Simulation summary

At the r²SCAN+rVV10 level, N-covered Nb(110) at a coverage of 6.5 N atoms/nm², starting from the clean surface (in-plane supercell area: 0.92 nm2) (remark: a rebuilt layer, which a real surface needn't reach; from a provisional projection) shows a mean N-Nb ICOHP (added N bonded to 5 Nb) of -3.94 eV and a mean N-Nb bond order ICOBI (added N bonded to 5 Nb) of 0.55.